PBEsol on rescaled r2SCAN geometries predicts that the bound N–vacancy pair, with the vacancy on the W site, in W₂C (space group P3̄1m) (remark: not checked against measurements; the lowest interstitial has a host atom off its site, which may take a high barrier to reach; in the undisturbed crystal it would dissolve less, bind to vacancies more strongly and perhaps move faster) has a base-10 logarithm of the number of vacancies per host atom needed to bind half of the nitrogen atoms at 100 °C of -12.6, a base-10 logarithm of the number of vacancies per host atom needed to bind half of the nitrogen atoms at 400 °C of -7.0 and a base-10 logarithm of the number of vacancies per host atom needed to bind half of the nitrogen atoms at 800 °C of -4.4.
PBEsol on rescaled r2SCAN geometries predicts that the bound N–vacancy pair, with the vacancy on the Si site, in WSi₂ (space group I4/mmm) (remark: not checked against measurements) has a base-10 logarithm of the number of vacancies per host atom needed to bind half of the nitrogen atoms at 100 °C of -22.5, a base-10 logarithm of the number of vacancies per host atom needed to bind half of the nitrogen atoms at 400 °C of -12.6 and a base-10 logarithm of the number of vacancies per host atom needed to bind half of the nitrogen atoms at 800 °C of -8.0.
PBEsol on rescaled r2SCAN geometries gives the bound N–vacancy pair, with the vacancy on the Al site, in Al₃Ni₂ (space group P3̄m1) (minimum-energy site among the crystallographically distinct Al positions) (remark: not checked against measurements; the lowest interstitial has a host atom off its site, which may take a high barrier to reach; in the undisturbed crystal it would dissolve less, bind to vacancies more strongly and perhaps move faster; includes the vacancy's move to another kind of site) a base-10 logarithm of the number of vacancies per host atom needed to bind half of the nitrogen atoms at 100 °C of -13.6, a base-10 logarithm of the number of vacancies per host atom needed to bind half of the nitrogen atoms at 400 °C of -7.4 and a base-10 logarithm of the number of vacancies per host atom needed to bind half of the nitrogen atoms at 800 °C of -4.5.
RPBE on rescaled r2SCAN geometries gives N trapped at a vacancy of Mo in Mo2C (space group Pbcn) (remark: not checked against measurements; the lowest interstitial has a host atom off its site, which may take a high barrier to reach; in the undisturbed crystal it would dissolve less, bind to vacancies more strongly and perhaps move faster) a base-10 logarithm of the number of vacancies per host atom needed to bind half of the nitrogen atoms at 100 °C of -13.7, a base-10 logarithm of the number of vacancies per host atom needed to bind half of the nitrogen atoms at 400 °C of -7.6 and a base-10 logarithm of the number of vacancies per host atom needed to bind half of the nitrogen atoms at 800 °C of -4.8.